DFT results

| formula | symmetry | system | functional | remark | result | experimental value |
|---|---|---|---|---|---|---|
| chalcopyrite-type silver iron disulfide | - | - | r2SCAN+rVV10, averaged at 300 K | - | avg. mh* 1.01 m_0 | - |
| TiVO2(OH)4 | C2 | - | r2SCAN+rVV10 | - | volume 8 A^3/atom | - |
| Ge11Si3 | R3 | - | r2SCAN+rVV10 | - | net magnetization 0.0 μ_B/atom | - |
| strontium diazide (Sr(N3)2) | R-3m | - | r²SCAN | - | ε(0) 9 | Sr(N3)2 (Fddd): static permittivity 8.3 |
| BeB2Se4 | I-42m | - | r²SCAN | without LO-TO splitting | top zone-centre optical mode 696 cm^-1 | - |
| strontium hafnium oxide (SrHfO3) | P4/mbm | - | r²SCAN | - | net magnetization 0.0 μ_B/atom | - |
| PtCdSn | F-43m | wavelength: 633, thickness: 10 | r2SCAN, for the best-conducting or the mean polarisation | above a zero of ε1 at 2.43 eV that is too damped to count | lowest plasmon energy (best-conducting or mean polarization) 12.42 eV | - |
| TiCrSi4 | F222 | - | r²SCAN | - | site magnetic moment (max.) 1.33 μB; magnetisation μ0M 0.00 T; magnitude of the spin polarization at the Fermi level 0.0 %; energy gain of the FM state over the most stable alternative spin configuration -12.9 meV per magnetic atom | - |
| CrOsAs4 | P2/m | - | HSE | - | theoretical band gap 0.4 eV | - |
| CsHBr2 | I4/mcm | - | r2SCAN+rVV10 | - | theoretical min. direct gap 5.23 eV | - |
| NaAcCu2Sb2 | P-3m1 | - | r²SCAN | - | enthalpy of formation -0.6 eV per atom | - |
| sulvanite-type Cu3NbS4 | P-43m | - | r²SCAN | - | clamped-ion permittivity ε∞ computed with the r2SCAN functional 5.80 | - |
| BaBr2 | Amm2 | temperature: 300 | Boltzmann equation in r2SCAN+rVV10 | - | r²SCAN+rVV10 κl,avg at T = 300 K 0.50 W m⁻¹ K⁻¹; lowest directional κL at 300 K (r2SCAN, phonon BTE) 0.46 W m⁻¹ K⁻¹; max/min LTC anisotropy at 300 K (DFT-r2SCAN + BTE) 1.15; average frequency-normalised phonon linewidth at 300 K (Boltzmann transport, r2SCAN) 5.3 %; proportion of κL due to wave-like phonon tunnelling at 300 K (Boltzmann equation, r2SCAN) 45 % | - |
| Zn2Ge3P4 | I4_1/amd | - | r²SCAN | - | net magnetization 0.0 μ_B/atom | - |
| Ca2AuN | Cmcm | - | r2SCAN+rVV10 | - | enthalpy of formation -0.9 eV per atom | - |
| Lu3ScPd4 | Im-3m | - | GGA-PBEsol | - | volume 19 A^3/atom | - |
| AgPbMgF5 | Pbcn | - | r²SCAN | - | ε(0) 24 | - |
| LiC8 | P-3m1 | - | r2SCAN+rVV10 | - | density 2.39 g cm⁻³; cohesive energy 6.98 eV per atom; electronic DOS g(EF) 0.109 per eV per atom | - |
| PbBeO2 | C222_1 | - | r²SCAN | - | clamped-ion dielectric permittivity ε(∞) 5.04; lowest optical phonon frequency at Γ 53 cm^-1; highest Γ-point phonon frequency including LO–TO splitting 1010 cm^-1; average polar-mode frequency ⟨ω⟩ 114 cm^-1 | - |
| BaCuTeF | P2_1/m | - | r²SCAN | - | density 6.26 g cm⁻³; cohesive energy 4.41 eV per atom | - |
| Pd2AgBi | Fm-3m | - | r²SCAN | - | volume 18 A^3/atom | - |
| molybdenum sulfoselenide (MoSeS) | P3m1 | - | vdW-DF3-opt2 | - | density 6.05 g cm⁻³; decomposition energy (negative if stable) 39 meV/atom; electronic DOS g(EF) 0.05 per eV per atom | - |
| LiRaCl3 | I4/mcm | - | r²SCAN | - | volume 24 A^3/atom | - |
| Rb2KZrOF5 | I4mm | - | at 1064 nm, r2SCAN carried to HSE06's gap by Miller's rule | - | d_max at 1064 nm for E(2ω) ∥ E(ω) 0.90 pm/V; Kurtz–Perry effective NLO coefficient dKP at a fundamental wavelength of 1064 nm 0.76 pm/V; phase-matched second-harmonic figure of merit d_eff²/n³ at a fundamental wavelength of 1064 nm 0.06 pm²/V²; maximum phase-matched d_eff at 1064 nm 0.43 pm/V | - |